According to r2SCAN+U (U by linear response), Cr4NbN5 (space group P-6m2) (element: Cr) has an E_g (r2SCAN+U, own U, V = 0) of 0.57 eV.